{"compound": "layered hexagonal AlN, held flat, with Hf substituted on 6.25% of cation sites and 2.08% of cation sites left vacant for charge compensation", "system": "ε_xx = ε_yy = -3% referred to the wurtzite phase's (0001) plane, one SQS realization, Al₄₄Hf₃N₄₈", "method": "r2SCAN meta-GGA", "remark": "not checked against measurements", "energy relative to the wurtzite film [meV per formula unit]": 580.0}
{"compound": "Zn-Ti co-doped h-BN-like AlN (16.7% Zn, 16.7% Ti of cation sites), constrained to be planar", "system": "ε_xx = ε_yy = -1% referred to the wurtzite phase's (0001) plane, one SQS realization, Al₃₂Zn₈Ti₈N₄₈", "method": "DFT (PBEsol)", "remark": "not checked against measurements", "energy relative to the wurtzite film [meV per formula unit]": 364.7}
{"compound": "Mg-Ti co-doped h-BN-like GaN (8.33% Mg, 8.33% Ti of cation sites), constrained to be planar", "system": "ε_xx = ε_yy = -2% referred to the wurtzite phase's (0001) plane, one SQS realization, Ga₄₀Mg₄Ti₄N₄₈", "method": "DFT-LDA", "remark": "not checked against measurements", "energy relative to the wurtzite film [meV per formula unit]": 572.7}
{"compound": "layered hexagonal Al₀.₇₅Sc₀.₂₅N held planar, containing substitutional oxygen on 6.25% of anion sites compensated by vacancies on 2.08% of cation sites", "system": "ε_xx = ε_yy = -2% referred to the wurtzite phase's (0001) plane, one SQS realization, Al₃₅Sc₁₂N₄₅O₃", "method": "DFT-LDA", "remark": "not checked against measurements", "energy relative to the wurtzite film [meV per formula unit]": 385.6}